DFT results

Compound  Symmetry  lab value  Theory  E_form [eV/atom]
chalcopyrite SnBeP₂  -  -  HSE06  -0.29
α-PbO2-type GeO2  Pbcn  GeO2 (phase not stated): formation enthalpy -580 kJ/mol (298 K)  PBEsol  -1.71
CoYCsS₃  Cmcm  -  r2SCAN+rVV10  -1.62
AlInAu₂Te₄  I222  -  r2SCAN  -0.35
TaAs₄  C2/c  -  r2SCAN+rVV10  -0.14
NaYMgTeSe2  R3m  -  r2SCAN  -1.65
NiFeGe₂P₆  C2  -  r2SCAN  -0.15
Ta10Ga5GeC2  Amm2  -  r2SCAN  -0.48
BaSr4Ca  P-3m1  -  r2SCAN  0.02
Bi₅Ba₂K₃O₁₅  R-3m  -  r2SCAN+rVV10  -1.66
PdCa₈  Fm-3m  -  PBEsol  -0.16
AlGaSb₂  P-4m2  -  r2SCAN+rVV10  -0.22
K₂Te₂  Pbam  -  r2SCAN+rVV10  -1.01
CaGeO3 perovskite  Pnma  CaGeO3 (triclinic, P-1): formation enthalpy -1285.3 kJ/mol (298 K)  r2SCAN  -2.47
ZrSc₂N₃  I4/mmm  -  r2SCAN  -2.14
Co₄HfYb  F-43m  -  r2SCAN  -0.13